Simulation summary

[DFT-r2SCAN] ScPt (space group Pnma): shear modulus of elasticity = 39 GPa, Young's modulus E = 106 GPa
[DFT-r2SCAN] ScMgIn (space group P3m1), no spin: shear modulus of elasticity = 27.3 GPa, Young's modulus E = 71 GPa